Simulation summary

monoclinic gallium(III) sulfide / PBE / isotropic shear modulus μ (Hill approximation) 22.42 GPa / VRH Young's modulus 53.98 GPa / v_L (polycrystal) 4.196 km s⁻¹ / transverse acoustic velocity v_T in polycrystalline form 2.559 km s⁻¹ / elastic Debye temperature θ_D 296.5 K
AlInGaPSb2 in C2221 / PET-MAD-S 1.6 (machine-learned potential) / isotropic shear modulus μ (Hill approximation) 29.67 GPa / VRH Young's modulus 75.29 GPa / Γ-point frequency of the computational cell's topmost phonon branch 371.7 cm-1 / In2GaPSb2–Al2GaPSb2 mixing energy (I-4m2 endmembers as reference) -0.601 meV/atom / Voigt-Reuss-Hill Poisson ratio ν_VRH 0.269 / Vickers hardness predicted by an empirical model 4.480 GPa
Y-Ni-Pd-Al compound Y3NiPd2Al3 in P-6 / MACE-MPA-0 (machine-learned potential) / isotropic shear modulus μ (Hill approximation) 33.44 GPa / VRH Young's modulus 88.26 GPa / Γ-point frequency of the computational cell's topmost phonon branch 260.6 cm-1 / YNiAl–YPdAl mixing energy (P-62m endmembers as reference) 14.65 meV/atom / Voigt-Reuss-Hill Poisson ratio ν_VRH 0.320 / v_L (polycrystal) 4.676 km s⁻¹
TaSiC2 in P63mc / PET-MAD-S 1.6 (machine-learned potential) / isotropic shear modulus μ (Hill approximation) 107.8 GPa / VRH Young's modulus 276.1 GPa / c11 363.2 GPa / c12 90.89 GPa / c13 145.6 GPa / c33 404.3 GPa
Cs-Rb-Au compound CsRb3Au4 in P4/mmm / LDA / isotropic shear modulus μ (Hill approximation) 8.93 GPa / VRH Young's modulus 23.62 GPa / c11 39.00 GPa / c12 7.92 GPa / c13 19.77 GPa
Sr-Ca-Hg-Sn compound SrCa3Hg2Sn2 in P-4m2 / PBE / isotropic shear modulus μ (Hill approximation) 26.36 GPa / VRH Young's modulus 63.31 GPa / Γ-point frequency of the computational cell's topmost phonon branch 175.6 cm-1 / Sr2HgSn–Ca2HgSn mixing energy (Fm-3m endmembers as reference) 6.282 meV/atom / Voigt-Reuss-Hill Poisson ratio ν_VRH 0.201 / v_L (polycrystal) 3.448 km s⁻¹
hafnium titanium niobium oxide (HfTi2NbO8) in C222 / SevenNet-0 (machine-learned potential) / isotropic shear modulus μ (Hill approximation) 30.17 GPa / VRH Young's modulus 85.24 GPa / Γ-point frequency of the computational cell's topmost phonon branch 734.0 cm-1 / HfTi3O8–HfNb3O8 mixing energy (C222 endmembers as reference) -4.020 meV/atom
sodium lithium niobium oxide (NaLiNb2O6) in R3 / r²SCAN / isotropic shear modulus μ (Hill approximation) 41.55 GPa / VRH Young's modulus 107.5 GPa / c11 218.5 GPa / c12 111.6 GPa / c13 25.94 GPa / c33 107.3 GPa
indium aluminum oxide (InAlO3) in Cm / MACE-MPA-0+D3(BJ) (machine-learned potential) / isotropic shear modulus μ (Hill approximation) 59.57 GPa / VRH Young's modulus 152.9 GPa / Γ-point frequency of the computational cell's topmost phonon branch 750.7 cm-1 / Voigt-Reuss-Hill Poisson ratio ν_VRH 0.283 / v_L (polycrystal) 5.927 km s⁻¹ / transverse acoustic velocity v_T in polycrystalline form 3.260 km s⁻¹
AlInAsSb in Pm / LDA / isotropic shear modulus μ (Hill approximation) 28.83 GPa / VRH Young's modulus 74.02 GPa / Voigt-Reuss-Hill Poisson ratio ν_VRH 0.284 / Vickers hardness predicted by an empirical model 4.354 GPa / v_L (polycrystal) 4.348 km s⁻¹ / transverse acoustic velocity v_T in polycrystalline form 2.390 km s⁻¹
zinc-blende cadmium oxide / PBE / isotropic shear modulus μ (Hill approximation) 17.93 GPa / VRH Young's modulus 50.53 GPa / c11 102.9 GPa / c12 87.07 GPa / c44 30.67 GPa / Voigt-Reuss-Hill Poisson ratio ν_VRH 0.409
InGe2NbO8 in I-4m2 / SevenNet-l3i5+D3(BJ) (machine-learned potential) / isotropic shear modulus μ (Hill approximation) 68.97 GPa / VRH Young's modulus 184.7 GPa / c11 319.3 GPa / c12 81.49 GPa / c13 136.3 GPa / c33 402.1 GPa
CdMg3STe3 in Pmm2 / MACE-MPA-0 (machine-learned potential) / isotropic shear modulus μ (Hill approximation) 14.34 GPa / VRH Young's modulus 38.28 GPa / Voigt-Reuss-Hill Poisson ratio ν_VRH 0.335 / v_L (polycrystal) 3.854 km s⁻¹ / transverse acoustic velocity v_T in polycrystalline form 1.920 km s⁻¹ / elastic Debye temperature θ_D 202.0 K
scandium gallium indium oxide (ScGaIn2O6) in R3 / MACE-MPA-0 (machine-learned potential) / isotropic shear modulus μ (Hill approximation) 67.24 GPa / VRH Young's modulus 176.8 GPa / c11 272.6 GPa / c12 133.3 GPa / c13 101.9 GPa / c33 226.0 GPa
hafnium niobium carbide (Hf2NbC3) in Immm / PET-OMat-S (machine-learned potential) / isotropic shear modulus μ (Hill approximation) 177.6 GPa / VRH Young's modulus 429.8 GPa / Γ-point frequency of the computational cell's topmost phonon branch 635.7 cm-1 / HfC–NbC mixing energy (Fm-3m endmembers as reference) -23.04 meV/atom / Voigt-Reuss-Hill Poisson ratio ν_VRH 0.210 / v_L (polycrystal) 6.600 km s⁻¹
AlGa3As3Sb in P3m1 / PBE (remark: doubtful) / isotropic shear modulus μ (Hill approximation) 27.49 GPa / VRH Young's modulus 71.20 GPa / c11 91.89 GPa / c12 50.16 GPa / c13 28.43 GPa / c33 123.8 GPa
gallium carbide (Ga4C3) in R-3m / PET-OMAD-S (machine-learned potential) / isotropic shear modulus μ (Hill approximation) 89.48 GPa / VRH Young's modulus 221.2 GPa / c11 292.5 GPa / c12 109.6 GPa / c13 59.97 GPa / c33 231.8 GPa
sodium lithium chloride (NaLiCl2) in P4/mmm / PBEsol / isotropic shear modulus μ (Hill approximation) 18.20 GPa / VRH Young's modulus 45.33 GPa / Γ-point frequency of the computational cell's topmost phonon branch 245.8 cm-1 / LiCl–NaCl mixing energy (Fm-3m endmembers as reference) 39.99 meV/atom / Voigt-Reuss-Hill Poisson ratio ν_VRH 0.245 / v_L (polycrystal) 5.007 km s⁻¹
silver indium telluride (AgInTe2) in I-42d / SevenNet-l3i5 (machine-learned potential) / isotropic shear modulus μ (Hill approximation) 11.89 GPa / VRH Young's modulus 32.04 GPa / c11 44.66 GPa / c12 29.87 GPa / c13 30.30 GPa / c33 45.14 GPa
In2SbAs in P-4m2 / PET-OMat-S (machine-learned potential) / isotropic shear modulus μ (Hill approximation) 21.00 GPa / VRH Young's modulus 54.33 GPa / InSb–InAs mixing energy (F-43m endmembers as reference) 16.12 meV/atom / Voigt-Reuss-Hill Poisson ratio ν_VRH 0.294 / v_L (polycrystal) 3.663 km s⁻¹ / transverse acoustic velocity v_T in polycrystalline form 1.980 km s⁻¹
In2PSb in P3m1 / PET-OMAD-S+D3(BJ) (machine-learned potential) / isotropic shear modulus μ (Hill approximation) 19.73 GPa / VRH Young's modulus 52.78 GPa / c11 80.54 GPa / c12 42.91 GPa / c13 33.01 GPa / c33 109.6 GPa
Cd4Te3Se in P-43m / revPBE+D3(BJ) / isotropic shear modulus μ (Hill approximation) 11.47 GPa / VRH Young's modulus 31.74 GPa / CdTe–CdSe mixing energy (F-43m endmembers as reference) 8.172 meV/atom / Voigt-Reuss-Hill Poisson ratio ν_VRH 0.383 / v_L (polycrystal) 3.233 km s⁻¹ / transverse acoustic velocity v_T in polycrystalline form 1.407 km s⁻¹
Zn4Li4As3P in P-43m / PET-OMat-S (machine-learned potential) / isotropic shear modulus μ (Hill approximation) 49.78 GPa / VRH Young's modulus 118.9 GPa / Γ-point frequency of the computational cell's topmost phonon branch 372.9 cm-1 / LiZnP–LiZnAs mixing energy (F-43m endmembers as reference) 3.432 meV/atom / Voigt-Reuss-Hill Poisson ratio ν_VRH 0.194 / v_L (polycrystal) 5.473 km s⁻¹
L12 AuAg3 in Pm-3m / EAM (force field) / isotropic shear modulus μ (Hill approximation) 34.29 GPa / VRH Young's modulus 93.40 GPa / ΔE_mix vs. Fm-3m Ag and Fm-3m Au 10.36 meV/atom
Ga2AlInAs3Sb in Cm / PBEsol (remark: doubtful) / isotropic shear modulus μ (Hill approximation) 32.63 GPa / VRH Young's modulus 82.77 GPa / Voigt-Reuss-Hill Poisson ratio ν_VRH 0.268 / Vickers hardness predicted by an empirical model 4.927 GPa / v_L (polycrystal) 4.497 km s⁻¹ / transverse acoustic velocity v_T in polycrystalline form 2.530 km s⁻¹
Ni8Hf2AsP3 in Amm2 / PET-OMat-S (machine-learned potential) / isotropic shear modulus μ (Hill approximation) 76.64 GPa / VRH Young's modulus 202.7 GPa / Γ-point frequency of the computational cell's topmost phonon branch 395.5 cm-1 / HfNi4As2–HfNi4P2 mixing energy (P42/mnm endmembers as reference) 3.471 meV/atom / Voigt-Reuss-Hill Poisson ratio ν_VRH 0.322 / v_L (polycrystal) 5.548 km s⁻¹
Sn2SiGeO8 in Pmmm / rigid-ion Morse (force field) / isotropic shear modulus μ (Hill approximation) 119.2 GPa / VRH Young's modulus 308.7 GPa / Γ-point frequency of the computational cell's topmost phonon branch 968.8 cm-1 / Voigt-Reuss-Hill Poisson ratio ν_VRH 0.295 / v_L (polycrystal) 8.138 km s⁻¹ / transverse acoustic velocity v_T in polycrystalline form 4.388 km s⁻¹
zirconium cobalt nickel silicide (ZrCoNiSi2) in I-4m2 / MACE-MPA-0 (machine-learned potential) / isotropic shear modulus μ (Hill approximation) 94.39 GPa / VRH Young's modulus 240.0 GPa / c11 281.5 GPa / c12 85.98 GPa / c13 140.7 GPa / c33 285.2 GPa
Pd2LiBi in P4/mmm / PET-OMat-S (machine-learned potential) / isotropic shear modulus μ (Hill approximation) 16.48 GPa / VRH Young's modulus 46.43 GPa / c11 88.81 GPa / c12 81.83 GPa / c13 75.74 GPa / c33 127.8 GPa
MgCd4SSe4 in Imm2 / PET-OMAD-S (machine-learned potential) / isotropic shear modulus μ (Hill approximation) 15.07 GPa / VRH Young's modulus 41.18 GPa
Bi4SeS5 in P21/m / PBEsol / isotropic shear modulus μ (Hill approximation) 18.23 GPa / VRH Young's modulus 47.08 GPa / Γ-point frequency of the computational cell's topmost phonon branch 279.8 cm-1 / Bi2Se3–Bi2S3 mixing energy (Pnma endmembers as reference) 1.027 meV/atom / Voigt-Reuss-Hill Poisson ratio ν_VRH 0.291 / v_L (polycrystal) 2.930 km s⁻¹
scandium indium gallium nitride (Sc2InGaN4) in I4/mmm / MACE-MPA-0 (machine-learned potential) / isotropic shear modulus μ (Hill approximation) 112.0 GPa / VRH Young's modulus 279.4 GPa / ScInN2–ScGaN2 mixing energy (P4/mmm endmembers as reference) 3.342 meV/atom